| formula | system | functional | remark | σ_surf along the 5.20 Å cell vector (tension-positive convention) [N/m] | surface stress component perpendicular to the 5.20 Å axis (positive in tension) [N/m] | magnitude of the surface shear stress along the 5.20 Å cell edge [N/m] |
|---|---|---|---|---|---|---|
| unsupported (100) nanosheet comprising 6 cationic layers of orthorhombic Pbcn-HfO2 | indices defined for lattice constants 4.9, 5.7, 5.2 Å, nothing adsorbed | r2SCAN+rVV10 | not checked against measurements | -3.98 | -0.75 | 0.00 |
| (11-20) slab in vacuum with 11 cation layers cleaved from bulk wurtzite ZnO (space group P6_3mc) | without adsorbed species | r2SCAN+rVV10 | not checked against measurements | -0.58 | -0.08 | 0.00 |